## MgZnSe2 in P-4m2, interstitial Si, an ordered alloy
hybrid DFT (HSE06) results
remark: the guest may have taken a host atom's site
d_min(Si–Se), q = +4: 2.28 Å